Simulation summary

Q: What does GGA-PBE give for a neutral hydrogen interstitial defect (H_i) in ZrN (space group No. 139) (-3% biaxial strain in the (001) plane, 32-atom supercell)?
A: The largest shift of a host atom is 0.134 Å.

Q: What does GGA-PBEsol give for a neutral copper interstitial defect (Cu_i) in ordered Hf0.25Zr0.25Ti0.5O2 (space group No. 82) (24 atoms/cell)?
A: The largest shift of a host atom is 0.295 Å.

Q: What does GGA-PBEsol give for a neutral copper interstitial defect (Cu_i) in KMgP (space group No. 67) (biaxially strained by -4.5% in the (110) plane (ordered-cell indices), supercell of 24 atoms)?
A: The largest shift of a host atom is 0.507 Å.

Task: estimate the r²SCAN result for the neutral lutetium self-interstitial (Lu_i) in LuBa2Cu3O6 (space group No. 123) (48 atoms/cell).
Answer: largest shift of a host atom 0.767 Å

Q: What does GGA-PBEsol give for a neutral lithium interstitial defect (Li_i) in PbSiC2 (space group No. 156) (36 atoms/cell)?
A: The largest shift of a host atom is 0.109 Å.

Task: estimate the GGA-PBEsol result for a neutral H interstitial in MgCdZnO3 (space group Cm) (under +1% of biaxial strain in the (11-20) plane, 24-atom cell).
Answer: largest shift of a host atom 0.224 Å

Q: What does r²SCAN give for a neutral O interstitial in Sn2GeSi (space group P3m1) (32-atom cell)?
A: The largest shift of a host atom is 0.559 Å.

Task: estimate the GGA-PBE result for a neutral oxygen interstitial defect (O_i) in Rb2PtI6 (space group No. 225) (36 atoms/cell).
Answer: largest shift of a host atom 0.096 Å

Q: What does GGA-PBEsol give for the neutral aluminum self-interstitial (Al_i) in Ga5AlAs6 (space group No. 156) (36 atoms/cell)?
A: The largest shift of a host atom is 2.450 Å.

Q: What does PBE+D3(BJ) give for the neutral selenium self-interstitial (Se_i) in Al6Se5S (space group No. 8) (36 atoms/cell)?
A: The largest shift of a host atom is 3.008 Å.

Q: What does GGA-PBE give for a neutral N vacancy (site 1 of 6) in YSc2Al3N6 (space group Cm) (24-atom cell)?
A: The largest shift of a host atom is 0.123 Å.

Task: estimate the GGA-PBE result for a neutral oxygen vacancy (V_O) (site 2 of 4) in ordered Hf0.5Zr0.5O2 (space group No. 59) (48 atoms/cell).
Answer: largest shift of a host atom 0.110 Å

Q: What does GGA-PBEsol give for a neutral N interstitial in Cu (space group Fm-3m) (27-atom cell)?
A: The largest shift of a host atom is 0.110 Å.

Q: What does r²SCAN give for a neutral H interstitial in willemite-II Si3N4 (space group I-43d) (28-atom cell)?
A: The largest shift of a host atom is 0.088 Å.

Task: estimate the r²SCAN result for neutral aluminum on the copper site (Al_Cu) in PtNiCuAl3 (space group No. 99) (24 atoms/cell).
Answer: largest shift of a host atom 0.228 Å

Task: estimate the GGA-PBE result for a neutral O interstitial in Ba2SnTiO6 (space group Fm-3m) (30-atom cell).
Answer: largest shift of a host atom 0.546 Å

Task: estimate the GGA-PBE result for a neutral hydrogen interstitial defect (H_i) in ordered Ga0.75Al0.25As (space group No. 38) (32 atoms/cell).
Answer: largest shift of a host atom 0.486 Å

Q: What does GGA-PBEsol give for a neutral oxygen vacancy (V_O) (next to 1 Hf and 1 Zr) in ordered Hf0.25Zr0.75O2 (space group No. 121) (24 atoms/cell)?
A: The largest shift of a host atom is 0.177 Å.

Q: What does GGA-PBEsol give for a neutral F interstitial in FeSi-type RuSi (space group P213) (32-atom cell)?
A: The largest shift of a host atom is 0.705 Å.

Q: What does r²SCAN give for the neutral silicon self-interstitial (Si_i) in ordered Si0.75Ge0.25 (space group No. 44) (32 atoms/cell)?
A: The largest shift of a host atom is 0.108 Å.

Task: estimate the r²SCAN result for a neutral Ar interstitial in In3AlN4 (space group Pm) (32-atom cell).
Answer: largest shift of a host atom 1.563 Å

Task: estimate the GGA-PBE result for a neutral carbon interstitial defect (C_i) in Ag (27 atoms/cell).
Answer: largest shift of a host atom 0.096 Å

Q: What does GGA-PBE give for a neutral fluorine interstitial defect (F_i) in Si (32 atoms/cell)?
A: The largest shift of a host atom is 0.596 Å.

Q: What does PBE+D3(BJ) give for a neutral hydrogen interstitial defect (H_i) in RuBr3 (space group No. 193) (24 atoms/cell)?
A: The largest shift of a host atom is 0.173 Å.

Q: What does r²SCAN+rVV10 give for a neutral O interstitial in PtTe (space group R-3m) (28-atom cell)?
A: The largest shift of a host atom is 0.330 Å.

Task: estimate the GGA-PBE result for a neutral oxygen interstitial defect (O_i) in WN (space group No. 186) (36 atoms/cell).
Answer: largest shift of a host atom 1.697 Å

Q: What does r²SCAN give for a neutral C interstitial in Ni3PtSi4 (space group Pm) (32-atom cell)?
A: The largest shift of a host atom is 0.239 Å.

Q: What does rev-vdW-DF2 give for the neutral tungsten self-interstitial (W_i) in TaWS3Te (space group No. 156) (24 atoms/cell)?
A: The largest shift of a host atom is 3.046 Å.

Task: estimate the LDA result for the neutral nickel self-interstitial (Ni_i) in PtNi2Cu2Al5 (space group No. 156) (30 atoms/cell).
Answer: largest shift of a host atom 0.560 Å

Task: estimate the GGA-PBEsol result for the neutral oxygen self-interstitial (O_i) in rutile VO2 (space group No. 136) (24 atoms/cell).
Answer: largest shift of a host atom 0.680 Å

Task: estimate the GGA-PBE result for the neutral potassium self-interstitial (K_i) in K2PdC2 (space group No. 164) (30 atoms/cell).
Answer: largest shift of a host atom 0.682 Å

Task: estimate the GGA-PBE result for a neutral oxygen interstitial defect (O_i) in ordered Ge0.5Si2.5N4 (space group No. 6) (28 atoms/cell).
Answer: largest shift of a host atom 0.192 Å